{"formula": "LaCoSb2", "sg": "P4/nmm", "case": "(101) surface, 8.0 Å film", "xc": "DFT-HSE06", "remark": "doubtful", "work function Φ [eV]": 4.1}
{"formula": "Nb2V2N5", "sg": "Cm", "xc": "AM05", "remark": "doubtful: it includes the strain energy of another functional's geometry", "enthalpy of formation [eV per atom]": -1.3}